Computed values

rev-vdW-DF2 run on *OSiO → *SiO + *O on Al3Ti(110) (Al-terminated) (remark: not checked against measurements; the surface itself rearranges) finished: reaction energy E_rxn, non-interacting separate adsorbates = -0.08 eV
PBE0-D3(BJ) on r2SCAN+rVV10 geometries run on hydrogenated amorphous silicon carbide (a-SiC:H, 42 at.% H, Si40C44H60 cell), reaction Si-CH3 + NH3 → Si-NH2 + CH4 of one molecule with one Si-CH3 bond, lowest found in a search over such bonds (remark: the same calculation in r2SCAN+rVV10 missed its lab check on reaction energies; the glass is a bond-switching model) finished: net reaction energy (zero at infinitely separated molecule and glass, byproduct evolved as free gas, exothermic negative) = -0.75 eV
rev-vdW-DF2 run on the reaction SiClN(CH3)2* → N(CH3)2* + SiCl* on Si-terminated tetragonal WSi2(112) (remark: not checked against measurements) finished: reaction energy E_rxn, non-interacting separate adsorbates = 0.01 eV
rev-vdW-DF2//r2SCAN+rVV10 run on Rh(111) with a terrace Cl density of 1.0 per nm², etch step *Rh + *Cl → RhCl(g) (the Rh is an adatom, and takes Cl from the terrace), 0.99 nm² cell (remark: not checked against measurements; its electronic state is in doubt; r2SCAN+rVV10's magnetism here may be an artefact; the open-shell product is less sure) finished: energy of reaction with the products at infinite separation = 4.34 eV, E_des(product) = 4.36 eV
r2SCAN+rVV10//rev-vdW-DF2 run on the reaction COOH* → CO2* + H* on Al/Co-terminated CoAl(110) (remark: not checked against measurements; the slab's lower magnetic state isn't used) finished: reaction energy E_rxn, non-interacting separate adsorbates = -0.42 eV
optB88-vdW//rev-vdW-DF2 run on EtCp(ads) + O(ads) → cyclo[C(CHCH3)CHCHCHCH](ads) + OH(ads) on Ir(211) (remark: not checked against measurements) finished: reaction energy E_rxn, non-interacting separate adsorbates = -0.19 eV
RPBE//rev-vdW-DF2 run on surface reaction Al(CH3CH(CH2)CH3)3Cl(ads) → Al(CH3CH(CH2)CH3)3(ads) + Cl(ads) on aluminum-terminated γ-TiAl(110) (remark: this method puts whole depositions too far uphill) finished: reaction energy E_rxn, non-interacting separate adsorbates = 0.35 eV
optB88-vdW//rev-vdW-DF2 run on the reaction SiClF* → SiCl* + F* on Si-terminated NbSi2(10-12) (remark: not checked against measurements) finished: reaction energy E_rxn, non-interacting separate adsorbates = -0.30 eV
rev-vdW-DF2//r2SCAN+rVV10 run on Mo(110) with a terrace F density of 3.6 per nm², etch step *MoOF3 + *F → MoOF4(g) (the Mo is an adatom, and takes F from the terrace), 1.12 nm² cell (remark: not checked against measurements) finished: reaction energy to the adsorbed product in its most stable configuration found = 0.45 eV
RPBE//rev-vdW-DF2 run on Ti(NH3)F(a) → Ti(NH2)F(a) + H(a) on TiN(100)-N/Ti (remark: this method puts whole depositions too far uphill) finished: reaction energy E_rxn, non-interacting separate adsorbates = -0.71 eV
RPBE//r2SCAN+rVV10 run on Si(111) capped by a monolayer of H, one on each topmost Si, etch step F2(g) → F (on a further H) + F (on a further Si), with the surface's Si-H parted, which frees HF (the first reaction of F2 near the Si-Si back bond of (*Si)SiF3), 1.15 nm² cell (remark: not checked against measurements) finished: E(product) − E(separated reactants) = -6.26 eV
rev-vdW-DF2//r2SCAN+rVV10 run on clean Co(0001) surface, reaction Ru(EtCp)2 → Ru(EtCp)* + EtCp* (Ru(EtCp)2 = bis(ethylcyclopentadienyl)ruthenium) at a full inhibitor layer of aniline (bound by aniline → C6H6N* + ½ H2; 2.0 per nm²), less one molecule per cell,, 1.47 nm² cell (remark: not checked against measurements) finished: energy of the adsorbed products relative to the separated reactants = -1.48 eV
rev-vdW-DF2 run on the reaction HiPr-amd* → iPr-amd* + H* on Ni/Si-terminated NiSi(111), HiPr-amd: N,N'-diisopropylacetamidine, iPr-amd: N,N'-diisopropylacetamidinate (remark: not checked against measurements) finished: reaction energy E_rxn, non-interacting separate adsorbates = -0.37 eV
rev-vdW-DF2 on r2SCAN+rVV10 geometries run on HfO2 with an amorphous structure, reaction Hf-O + H2O → Hf-OH + H-O of one molecule with one Hf-O bond, at one 2.2 Å bond picked as typical, with the attacked Hf bonded to 6 O, and the leaving O to 4 Hf at angles of 99°, 102° and 105° to the bond (remark: the same calculation in r2SCAN+rVV10 missed its lab check on reaction energies; a learned potential made the glass; other bonds change too; the search is unsure in glasses with a metal; the attacked bond doesn't fully break) finished: ΔE_rxn (vs. free molecule + empty glass, negative = favourable) = 1.14 eV
r2SCAN+rVV10//rev-vdW-DF2 run on reaction CH2NCH* → CH2N* + CH* on Ru/Si-terminated CsCl-type RuSi(110) (remark: not checked against measurements) finished: reaction energy E_rxn, non-interacting separate adsorbates = -0.60 eV
optB88-vdW//rev-vdW-DF2 run on reaction Ru(acac)2(CO)* → Ru(acac)2* + CO* on Ru(0001), acac: acetylacetonate (remark: this method puts whole depositions too far uphill) finished: reaction energy E_rxn, non-interacting separate adsorbates = -0.18 eV
r2SCAN+rVV10 run on non-crystalline InGaZnO4 with 6.9 surface OH per nm², reaction O-H* + O-ZnEt* → (O)2Zn* + C2H6 (later ligand exchange; following O-H* + ZnEt2 → O-ZnEt* + C2H6; the grafted Zn is bonded to two O of the surface), 1.16 nm² cell (remark: not checked against measurements; one patch of a glass that a learned potential made) finished: reaction energy to separated products at the most favorable site found = 1.13 eV
r2SCAN+rVV10//rev-vdW-DF2 run on OSiO(a) → SiO(a) + O(a) on CoSi(100)-Co/Si (remark: not checked against measurements; the slab's lower magnetic state isn't used) finished: reaction energy E_rxn, non-interacting separate adsorbates = 0.63 eV
r2SCAN+rVV10 run on bare W(110), reaction [CH2O]* + Hf(NMe2)4 → NMe2* + [CH2O]Hf(NMe2)3* (Hf(NMe2)4 = tetrakis(dimethylamido)hafnium) at a full inhibitor layer of trimethoxy(propyl)silane (bound by Si(nPr)(OMe)3 → SiC5H13O2* + CH2O* + ½ H2; 2.0 per nm²), 1.48 nm² cell (remark: not checked against measurements) finished: energy of the adsorbed products relative to the separated reactants = 0.80 eV
r2SCAN+rVV10//rev-vdW-DF2 run on chlorine transfer from adsorbed SiCl2N(C(CH3)(NCH3))(CH3) to the Si-terminated (111) face of NiSi2 (forming SiClN(C(CH3)(NCH3))(CH3)* + Cl*) (remark: not checked against measurements) finished: reaction energy E_rxn, non-interacting separate adsorbates = -0.29 eV
HSE06-D3(BJ)//r2SCAN+rVV10 run on non-crystalline SiO2 with 4.1 surface OH groups per square nanometer, reaction O-[C8H11O2Si]* + Ru(EtCp)2 → O-Ru(EtCp)* + [C8H11O2Si]EtCp (Ru(EtCp)2 = bis(ethylcyclopentadienyl)ruthenium) at a full inhibitor layer of trimethoxy(phenyl)silane (bound by SiPh(OMe)3 + H* → SiC8H11O2* + CH4O; 2.1 per nm²), less one molecule per cell,, 1.45 nm² cell (remark: not checked against measurements; one patch of a glass that a learned potential made; the reference layer relaxed to a lower form; the slab has a lower form) finished: energy of the adsorbed products relative to the separated reactants = 3.30 eV, energy of the separated products relative to the separated reactants = 3.82 eV
optB88-vdW//rev-vdW-DF2 run on reaction Al(hfac)(CH3)2* → Al(hfac)(CH3)* + CH3* on Al-terminated θ-CuAl2(001), hfac: hexafluoroacetylacetonate (remark: this method puts whole depositions too far uphill) finished: reaction energy E_rxn, non-interacting separate adsorbates = -0.30 eV
optB88-vdW//rev-vdW-DF2 run on formation of cyclo[C(CH2CH3)CH2CH2CH2CH2]* and H* from cyclo[CH(CH2CH3)CH2CH2CH2CH2]* on the NiAl(110) facet with Al/Ni termination (remark: not checked against measurements) finished: reaction energy E_rxn, non-interacting separate adsorbates = 0.93 eV
rev-vdW-DF2 run on CCHCHO* + O* -> CCHCO* + OH* on Cu (111) (remark: not checked against measurements) finished: reaction energy E_rxn, non-interacting separate adsorbates = 0.25 eV